{"compound": "monoclinic ZrO2", "space_group": "P21/c", "system": "W on Zr's site, net spin 1 μB at charge +1 and 2 μB at charge 0", "method": "r2SCAN meta-GGA", "remark": "such values missed their lab check", "relaxation energy (charge +1, from the geometry of charge 0) [eV]": 0.86, "Huang Rhys factor (charge +1, from the geometry of charge 0)": 15, "effective phonon energy (charge +1, along the +1/0 configuration coordinate) [meV]": 48, "relaxation energy (charge 0, from the geometry of charge +1) [eV]": 0.84, "Huang Rhys factor (charge 0, from the geometry of charge +1)": 16, "effective phonon energy (charge 0, along the +1/0 configuration coordinate) [meV]": 46}
{"compound": "4H-SiC", "space_group": "P63mc", "system": "Ag on Si's site, on the hexagonal site of Si, net spin 1 μB at charge -2 and 0 μB at charge -3, in a metastable form at charge -3", "method": "r2SCAN meta-GGA", "remark": "such values missed their lab check", "relaxation energy (charge -2, from the geometry of charge -3) [eV]": 0.23, "Huang Rhys factor (charge -2, from the geometry of charge -3)": 2.9, "effective phonon energy (charge -2, along the -2/-3 configuration coordinate) [meV]": 64, "relaxation energy (charge -3, from the geometry of charge -2) [eV]": 0.24, "Huang Rhys factor (charge -3, from the geometry of charge -2)": 3.0, "effective phonon energy (charge -3, along the -2/-3 configuration coordinate) [meV]": 67}